Calculated properties

compound; case; theory; remark; adsorption energy E_ads (negative if bound) [eV]
H/AlN(000-1); reaction GaCH3(g) → GaCH3* (adsorption of a growth species), H coverage of 3/4 monolayer, surface supercell of 1.00 nm²; r2SCAN+rVV10; not checked against measurements; -1.29